Calculated properties

| formula | space group | functional | formation energy per atom [eV per atom] | expt. |
|---|---|---|---|---|
| cubic GeTe | - | B3LYP | 0.03 | GeTe (R3m): formation enthalpy = -7.8 kcal/mol (298 K) |
| Ti<sub>2</sub>AlN | P6<sub>3</sub>/mmc, no. 194 | revTPSS | -1.23 | - |